Computed values

Calculations on AlIrO₄ (space group Cmmm) with HSE06 hybrid DFT yield a formation energy of -1.7 eV/atom.
Calculations on Cd₆GeTe₈ (space group F4̄3m) with r²SCAN+rVV10 yield a shear modulus of 12 GPa and a Young's modulus of 32 GPa.
With r²SCAN+rVV10, we obtain for NaMoAs (space group P2₁/m) a bulk modulus of 45 GPa.
Calculations on B₄O₃N₂ (space group Cmcm) with r2SCAN meta-GGA yield a magnetic moment of 0.0 μB/atom.